Simulation summary

r²SCAN predicts that Bi2CaHgMg2Na6O12 (space group P2, No. 3) has a net magnetic moment μ of 0.00 Bohr magnetons per atom.

r2SCAN+U predicts that LiNO5W3 (space group Cmc2_1, No. 36) has a net magnetic moment μ of 0.00 Bohr magnetons per atom.

r2SCAN+U gives O5TiW (space group Cm, No. 8) a net magnetic moment μ of 0.00 Bohr magnetons per atom.

r²SCAN gives Sc6ZrN7 (space group C2/m) a net magnetic moment μ of 0.00 Bohr magnetons per atom.

r2SCAN+U gives O4SiW (space group Cc, No. 9) a net magnetic moment μ of 0.00 Bohr magnetons per atom.

r2SCAN+rVV10 gives Ge3SiTe6 (space group P1, No. 1) a net magnetic moment μ of 0.00 Bohr magnetons per atom.

r²SCAN predicts that CuHf4Ru3Sb4 (space group P-43m, No. 215) has a net magnetic moment μ of 0.00 Bohr magnetons per atom.

r2SCAN+rVV10 predicts that NaTaO3 (sodium tantalate) (space group R3c, No. 161) has a net magnetic moment μ of 0.00 Bohr magnetons per atom.

r²SCAN gives Li3Ta2NbIr3Ga3 (space group P3m1) a net magnetic moment μ of 0.00 Bohr magnetons per atom.

r²SCAN gives O7Pt3Zn (space group P6_3, No. 173) a net magnetic moment μ of 0.00 Bohr magnetons per atom.

r²SCAN gives Al2GePa (space group P4/mmm, No. 123) a net magnetic moment μ of 0.00 Bohr magnetons per atom.

HSE06 predicts that KMgAlP2 (space group P2/m) has a net magnetic moment μ of 0.00 Bohr magnetons per atom.

r2SCAN+rVV10 predicts that Ga4Sn (space group R-3m, No. 166) has a net magnetic moment μ of 0.00 Bohr magnetons per atom.

r2SCAN+rVV10 gives CsAgSiTe3 (space group C2/m) a net magnetic moment μ of 0.00 Bohr magnetons per atom.

rVV10 gives GeIn2Te4 (space group R-3m, No. 166) a net magnetic moment μ of 0.00 Bohr magnetons per atom.

r²SCAN gives BeMg2Rh3 (space group Cmmm, No. 65) a net magnetic moment μ of 0.00 Bohr magnetons per atom.

r2SCAN+rVV10 predicts that N2NaO2Sc2Zr (space group P6_3/mmc, No. 194) has a net magnetic moment μ of 0.00 Bohr magnetons per atom.

r²SCAN predicts that AgCd4P11 (space group F-43m, No. 216) has a net magnetic moment μ of 0.00 Bohr magnetons per atom.

vdW-DF-cx gives Ca2LaN2Na5 (space group P-3m1, No. 164) a net magnetic moment μ of 0.00 Bohr magnetons per atom.

r2SCAN+rVV10 predicts that Co5Ge5Li3Ta2Ti3 (space group C2, No. 5) has a net magnetic moment μ of 0.00 Bohr magnetons per atom.

r²SCAN gives Os7Pr22ThTl4 (space group Cmc2_1, No. 36) (remark: 4f moments left out) a net magnetic moment μ of 0.01 Bohr magnetons per atom.

r2SCAN+rVV10 gives MoO2Cl2 (space group Fmm2) a net magnetic moment μ of 0.00 Bohr magnetons per atom.

r²SCAN predicts that Mg5PbRh (space group P4/mmm, No. 123) has a net magnetic moment μ of 0.00 Bohr magnetons per atom.

r2SCAN+U gives Mn5O16Sr6 (space group Cmce, No. 64) a net magnetic moment μ of 0.00 Bohr magnetons per atom.

r2SCAN+U gives Ag4Al2MnNiO8 (space group P2/m, No. 10) (remark: the magnetic order is undecided) a net magnetic moment μ of 0.06 Bohr magnetons per atom.

r2SCAN+rVV10 gives Dy6MgSc2HfSe11S3 (space group P2/m) (remark: 4f moments left out) a net magnetic moment μ of 0.00 Bohr magnetons per atom.

revTPSS predicts that L21 AlMn2Ti has a net magnetic moment μ of 0.74 Bohr magnetons per atom.

PBEsol predicts that GaInPb2 (space group P4/nmm, No. 129) has a net magnetic moment μ of 0.00 Bohr magnetons per atom.

r2SCANh gives MgZn7Se8 (space group F-43m) a net magnetic moment μ of 0.00 Bohr magnetons per atom.

r2SCAN+rVV10 gives Rb2Pt (space group Pn-3m) a net magnetic moment μ of 0.00 Bohr magnetons per atom.

r²SCAN predicts that Si2Te3 (space group C2) has a net magnetic moment μ of 0.00 Bohr magnetons per atom.

r²SCAN gives CaC2 (calcium carbide) (space group Pa-3, No. 205) a net magnetic moment μ of 0.00 Bohr magnetons per atom.